Calculated properties

- diffusion of the interstitial F along the (114)[1-10] symmetric tilt grain boundary in C11b WSi2: PBEsol (remark: not checked against measurements; some host atoms leave their sites in the lowest form) ΔE_seg (reference: same defect in bulk WSi2, negative = segregation favored) -3.30 eV
- diffusion of the pair of substitutional Sb and a vacancy on Si sites along the coincidence interface of tetragonal WSi2(110) with Ti-terminated TiN(111), lattices matched 4:9 by surface cells, in-plane rotation 0.2°, TiN lattice strained to fit by 1.2% and 0.4%: PBEsol (remark: the same calculation in r2SCAN missed its lab check; an idealized interface) ΔE_seg (reference: same defect in bulk WSi2, negative = segregation favored) -1.08 eV